| compound | symmetry | case | method | remark | result |
|---|---|---|---|---|---|
| HfSSe | - | sheet, +1.6% uniaxial strain along a shortest lattice vector | DFT (PBE) | - | hole conductivity effective mass (directional harmonic mean) 0.198 m₀; strain energy E$_{s}$ 2.276 meV atom⁻¹; uniaxial membrane stress (negative in compression) 1.137 N/m |
| CdZn5SeTe5 | P3m1 | +2.4% biaxial strain in the (11-20) plane, other dimensions held | DFT (PBEsol) | doubtful: the gap is so narrow that the bands may be inverted | hole conductivity effective mass (directional harmonic mean) 0.194 m₀ |
| Al$_{4}$PSbAs$_{2}$ | I-4 | under biaxial strain of +2.4% in the (110) plane | DFT (PBEsol) | - | hole conductivity effective mass (directional harmonic mean) 0.221 m₀; strain energy E$_{s}$ 11.67 meV atom⁻¹; mean in-plane stress σ$_{∥}$ (positive = tensile) 3.258 GPa |
| scandium niobate (ScNbO$_{4}$) | P-4m2 | - | DFT (PBE) | - | hole conductivity effective mass (directional harmonic mean) 1.291 m₀ |
| InGa2AlO6 | R3 | -0.5% uniaxial strain along [1-100] | DFT (r2SCAN) | doubtful | hole conductivity effective mass (directional harmonic mean) 1.744 m₀ |
| Mg$_{2}$CdZnS$_{4}$ | P4mm | - | DFT (r2SCAN) | - | hole conductivity effective mass (directional harmonic mean) 0.459 m₀ |
| NaZnHBr$_{2}$ | Pmmm | - | PBEsol+D3(BJ) | - | hole conductivity effective mass (directional harmonic mean) 0.762 m₀ |
| Hf2ZrS2Se4 | - | sheet | DFT (PBEsol) | - | hole conductivity effective mass (directional harmonic mean) 0.186 m₀ |
| AlB$_{3}$N$_{4}$ | Imm2 | - | GLLB-SC | doubtful | hole conductivity effective mass (directional harmonic mean) 1.309 m₀ |
| Pb$_{5}$CdTe$_{6}$ | C2/m | - | DFT (PBE) | - | hole conductivity effective mass (directional harmonic mean) 0.179 m₀ |
| B$_{3}$Al$_{3}$As$_{3}$Bi$_{2}$Sb | Cm | - | DFT (PBE) | - | hole conductivity effective mass (directional harmonic mean) 0.105 m₀ |
| PZT 50/50 (Pb$_{2}$ZrTiO$_{6}$) | P4/mmm | pressurized to 3 GPa | r2SCAN+rVV10 | - | hole conductivity effective mass (directional harmonic mean) 0.453 m₀ |
| SnGeSi$_{2}$O$_{8}$ | P3 | pressurized to 6 GPa | PBEsol+D3(BJ) | doubtful | hole conductivity effective mass (directional harmonic mean) 1.346 m₀ |
| HfSn$_{2}$S$_{3}$Se$_{3}$ | Cm | - | GLLB-SC | - | hole conductivity effective mass (directional harmonic mean) 0.555 m₀ |
| Mg$_{3}$GeO$_{4}$ | Cm | - | r2SCAN+rVV10 | - | hole conductivity effective mass (directional harmonic mean) 2.241 m₀ |
| Al$_{5}$P$_{2}$As$_{2}$Sb | I-4m2 | - | DFT (PBE) | doubtful | hole conductivity effective mass (directional harmonic mean) 0.420 m₀ |